DFT results

Interstitial H next to interstitial H in α-quartz SiO2 [P3221] (charge 0, atom: Si with 4 O at 1.61 to 1.62 Å, 2.5 Å from the defect) was studied in r2SCAN meta-GGA, where its Bader charge of Si (ground state) equals 3.23 e and its change in the Bader charge of Si (from the perfect crystal) equals 0.00 e.

A surface Si atom (bonded to 3 Si, and to C of the adsorbate; 0.3 Å below the adsorbate-free surface's top heavy atom; one of 4 alike) beside intact adsorbed thiophene on pristine p(2×2)-reconstructed Si(100) with buckled dimers (surface concentration Γ = 0.85 nm⁻²) was studied in r2SCAN on r2SCAN+rVV10 geometries, where its Bader charge of Si (ground state) equals 0.65 e, its Bader charge of Si (with the core hole, counting its charge) equals -0.78 e and its range of the initial-state Si 2p3/2 shifts over the like atoms (highest less lowest) equals 0.11 eV.

A Si atom (in C8H11O2Si; bonded to 2 O and C, and to N of the surface) of the adsorbed product of the step N-H* + SiPh(OMe)3 → N-SiPh(OMe)2* + MeOH on β-Si3N4(0001) surface with 6.0 NH2 and 6.0 NH groups per nm² (surface concentration Γ = 0.67 nm⁻²) was studied in r2SCAN on r2SCAN+rVV10 geometries (remark: the product may have lower forms), where its Bader charge of Si (ground state) equals 3.07 e, its Bader charge of Si (with the core hole, counting its charge) equals 2.91 e and its adsorbate's gain of Bader electrons with the core hole (which overstates the charge transfer) equals 0.31.